Simulation summary

1. Ag at the Σ3 (112)[1-10] symmetric tilt grain boundary in bcc W, substituting on the most open W site, one solute atom per 0.74 nm²: DFT-r2SCAN (remark: this method missed its lab check) impurity segregation energy with respect to the substitutional position in bulk W (negative = attractive) -0.20 eV